Compound & Space group & System & Theory & Highest power factor over relaxation time (with a coefficient of at least 100 microvolt per K, 300 K) [×10¹⁰ W/(m K² s)] & Highest power factor over relaxation time (with a coefficient of at least 100 microvolt per K, 600 K) [×10¹⁰ W/(m K² s)] \\
\hline
ordered Sr0.5Ca0.5Te0.5Se0.5 & R3m & holes in the valence band & r²SCAN + spin-orbit coupling & 2.7 & 12 \\